hafnium substitution for titanium at the TiSi(101)/Si(001) interface (1.69×10¹⁴ per cm²) was studied in r²SCAN (remark: an idealized interface; this method failed its lab check), where its energy with respect to the main interfacial site when replacing Si in the silicon interior equals 3.88 eV, its ΔE vs. main interface site (Ti site, TiSi atomic layer 1) equals 0.12 eV, its E$_{rel}$ (Ti site, TiSi atomic layer 2, main interface site = 0) equals 0.23 eV, its energy of the impurity replacing Ti in the third atomic layer of TiSi with respect to the main interface site equals 0.00 eV and its dopant energy on the Ti sublattice deep inside TiSi, relative to the primary interface site equals 0.02 eV.
Within r²SCAN, Y in place of Ti at the interface of C49-TiSi2(131) on Si(111) (1.3×10¹⁴ per cm²) (remark: an idealized interface; this method failed its lab check) is found to have an energy of an interstitial in Si away from the interface, relative to the main interface site of 4.41 eV, a relative energy of the impurity substituting for Ti in the first C49-TiSi$_{2}$ atomic layer, referenced to the main interface site of 0.00 eV and a site energy of the impurity at a bulk Ti lattice site in C49-TiSi$_{2}$ with respect to the main interface site of 1.64 eV.
GaP on Si(001) with Se incorporated on Si sites at the interface (1.69×10¹⁴ per cm²) was studied in r²SCAN, where its energy with respect to the main interfacial site when replacing Si in the silicon interior equals 0.16 eV, its ΔE (substituting for Si in Si atomic layer 7, with respect to the main interfacial site) equals 0.16 eV, its ΔE (substituting for Si in Si atomic layer 3, relative to the main interface site) equals 0.29 eV and its energy for Si-site substitution in the second atomic layer of Si with respect to the main interfacial site equals 0.00 eV.
Cu interstitial at the TiSi(111)/Si(001) interface (1.12×10¹⁴ per cm²) was studied in HSE (remark: another sort of site lies lower; a nearly equal site gives another shift; an idealized interface; the same calculation in r2SCAN failed its lab check), where its energy of an interstitial in Si away from the interface, relative to the main interface site equals 1.62 eV, its interfacial interstitial energy relative to the main interface site equals 0.00 eV, its energy difference ΔE for Si-site substitution in the first Si atomic layer, measured from the main interface site equals -0.15 eV and its energy of an interstitial in bulk TiSi relative to the main interface site equals 2.34 eV.
Te substituting for Ge or Si at the Si$_{0.5}$Ge$_{0.5}$/Si(001) heterointerface (1.69×10¹⁴ per cm²) was studied in r²SCAN (remark: the alloy is an ordered stand-in), where its energy with respect to the main interfacial site when replacing Si in the silicon interior equals 0.03 eV, its energy at the substitutional site in the sixth Si atomic layer relative to the main interface site equals 0.03 eV, its ΔE (substituting for Si in Si atomic layer 3, relative to the main interface site) equals 0.00 eV, its energy for Si-site substitution in the second atomic layer of Si with respect to the main interfacial site equals 0.01 eV, its energy difference ΔE for Si-site substitution in the first Si atomic layer, measured from the main interface site equals 0.07 eV and its ΔE vs. main interface site (Si site, Si$_{0.5}$Ge$_{0.5}$ atomic layer 1) equals 0.06 eV.
Within r²SCAN, Ge in place of Si at the interface of SiO2 on Si(001), abrupt model (1.69×10¹⁴ per cm²) (remark: energies inside the oxide are probably several eV too high; an idealized interface; this method failed its lab check) is found to have a dopant energy on the Si sublattice deep inside SiO$_{2}$, relative to the primary interface site of 3.85 eV.
In substituting for Ge or Si at the Si$_{0.5}$Ge$_{0.5}$/Si(110) heterointerface (1.19×10¹⁴ per cm²) was studied in r²SCAN (remark: the alloy is an ordered stand-in), where its E$_{rel}$ (Si site, Si$_{0.5}$Ge$_{0.5}$ atomic layer 2, main interface site = 0) equals 0.00 eV, its E$_{rel}$ (Ge site, Si$_{0.5}$Ge$_{0.5}$ atomic layer 2, main interface site = 0) equals 0.03 eV, its dopant energy on the Ge sublattice deep inside Si$_{0.5}$Ge$_{0.5}$, relative to the primary interface site equals 0.00 eV and its dopant energy on the Si sublattice deep inside Si$_{0.5}$Ge$_{0.5}$, relative to the primary interface site equals -0.03 eV.
Within HSE, As in place of Si at the interface of CoSi2(001) on Si(001), with half a plane of Co (1.69×10¹⁴ per cm²) (remark: a nearly equal site gives another shift; the contact is strongly strained; an idealized interface; the same calculation in r2SCAN failed its lab check) is found to have an energy with respect to the main interfacial site when replacing Si in the silicon interior of 0.78 eV, a ΔE (substituting for Si in Si atomic layer 3, relative to the main interface site) of 0.16 eV, an energy for Si-site substitution in the second atomic layer of Si with respect to the main interfacial site of 0.03 eV, an energy difference ΔE for Si-site substitution in the first Si atomic layer, measured from the main interface site of 0.00 eV and a dopant energy on the Si sublattice deep inside CoSi$_{2}$, relative to the primary interface site of 0.78 eV.
Within HSE, the Na interstitial at the interface between Si$_{0.75}$Ge$_{0.25}$ and the Si(001) substrate (1.69×10¹⁴ per cm²) (remark: the alloy is an ordered stand-in) is found to have an energy of an interstitial in Si away from the interface, relative to the main interface site of 0.16 eV, an interfacial interstitial energy relative to the main interface site of 0.00 eV and an energy of an interstitial in bulk Si$_{0.75}$Ge$_{0.25}$ relative to the main interface site of -0.02 eV.
Within r²SCAN, C_Si substitutional impurity at the Er$_{3}$Si$_{5}$(11$\bar{2}$1)∥Si(001) interface (1.69×10¹⁴ per cm²) (remark: another sort of site lies lower; a nearly equal site gives another shift; an idealized interface; this method failed its lab check) is found to have an energy with respect to the main interfacial site when replacing Si in the silicon interior of 0.53 eV, a ΔE (substituting for Si in Si atomic layer 7, with respect to the main interfacial site) of 0.44 eV, a ΔE (substituting for Si in Si atomic layer 3, relative to the main interface site) of 0.11 eV, an energy difference ΔE for Si-site substitution in the first Si atomic layer, measured from the main interface site of 0.17 eV, a ΔE vs. main interface site (Si site, Er$_{3}$Si$_{5}$ atomic layer 1) of 0.00 eV and an interfacial interstitial energy relative to the main interface site of -0.68 eV.
Within HSE, interfacial Sb on Ge lattice sites at the Al(001)/Ge(001) contact (1.55×10¹⁴ per cm²) (remark: an idealized interface; the same calculation in r2SCAN failed its lab check) is found to have an energy with respect to the main interfacial site when replacing Ge in the germanium interior of 0.94 eV, a ΔE (substituting for Ge in Ge atomic layer 3, relative to the main interface site) of 0.29 eV, an energy for Ge-site substitution in the second atomic layer of Ge with respect to the main interfacial site of 0.13 eV and an energy difference ΔE for Ge-site substitution in the first Ge atomic layer, measured from the main interface site of 0.00 eV.
Sb in place of Ge or Si at the interface of Si on Si0.75Ge0.25(001) (1.66×10¹⁴ per cm²) was studied in r²SCAN (remark: the alloy is an ordered stand-in), where its dopant energy on the Si sublattice deep inside Si$_{0.75}$Ge$_{0.25}$, relative to the primary interface site equals 0.04 eV, its dopant energy on the Ge sublattice deep inside Si$_{0.75}$Ge$_{0.25}$, relative to the primary interface site equals 0.00 eV, its ΔE (replacing Si in Si$_{0.75}$Ge$_{0.25}$ atomic layer 6, with respect to the main interface site) equals 0.04 eV, its energy of the impurity replacing Si in the third atomic layer of Si$_{0.75}$Ge$_{0.25}$ with respect to the main interface site equals 0.05 eV, its energy of the impurity replacing Ge in the third atomic layer of Si$_{0.75}$Ge$_{0.25}$ with respect to the main interface site equals 0.00 eV and its E$_{rel}$ (Ge site, Si$_{0.75}$Ge$_{0.25}$ atomic layer 2, main interface site = 0) equals 0.00 eV.
graded SiO$_{2}$/Si(001) interface containing interstitial potassium (1.69×10¹⁴ per cm²) was studied in r²SCAN (remark: energies inside the insulator are largely the cost of charging the slab; a lone dopant may differ; an idealized interface; this method failed its lab check), where its energy of an interstitial in Si away from the interface, relative to the main interface site equals 5.68 eV, its interfacial interstitial energy relative to the main interface site equals 0.00 eV and its energy of an interstitial in bulk SiO$_{2}$ relative to the main interface site equals 1.07 eV.
the Cl interstitial at the interface between Si$_{0.5}$Ge$_{0.5}$ and the Si(111) substrate (1.95×10¹⁴ per cm²) was studied in HSE (remark: the alloy is an ordered stand-in), where its energy of an interstitial in Si away from the interface, relative to the main interface site equals 0.23 eV, its interfacial interstitial energy relative to the main interface site equals 0.00 eV and its energy of an interstitial in bulk Si$_{0.5}$Ge$_{0.5}$ relative to the main interface site equals -0.03 eV.
In in place of Si at the interface of MoSi2(110) on Si(001) (1.12×10¹⁴ per cm²) was studied in r²SCAN (remark: an idealized interface; this method failed its lab check), where its energy with respect to the main interfacial site when replacing Si in the silicon interior equals 1.16 eV, its ΔE (substituting for Si in Si atomic layer 7, with respect to the main interfacial site) equals 1.09 eV, its ΔE (substituting for Si in Si atomic layer 3, relative to the main interface site) equals 0.17 eV, its substitutional site energy on the Si site at the interface, relative to the main interface site equals 0.13 eV, its energy difference ΔE for Si-site substitution in the first Si atomic layer, measured from the main interface site equals 0.00 eV and its dopant energy on the Si sublattice deep inside MoSi$_{2}$, relative to the primary interface site equals 1.90 eV.
Within r²SCAN, the Br interstitial at the interface between GaP and the Si(001) substrate (1.69×10¹⁴ per cm²) is found to have an energy of an interstitial in Si away from the interface, relative to the main interface site of 0.28 eV, an interfacial interstitial energy relative to the main interface site of 0.00 eV and an energy of an interstitial in bulk GaP relative to the main interface site of 0.40 eV.